Calculated properties

## thallium iron protactinium oxide TlFePaO$_{5}$ in P$\bar{1}$, triclinic
r2SCAN+U results
electron effective mass: 1.90 m0

## AgIn$_{3}$As$_{2}$S$_{2}$ in P$\bar{4}$m2, tetragonal
r2SCAN+rVV10 results
electron effective mass: 0.05 m0

## calcium tungsten oxide Ca$_{2}$W$_{3}$O$_{8}$ in Cm, monoclinic
r2SCAN+U results
electron effective mass: 4.80 m0

## knorringite (Mg$_{3}$Cr$_{2}$Si$_{3}$O$_{12}$)
r2SCAN+U results
electron effective mass: 42.00 m0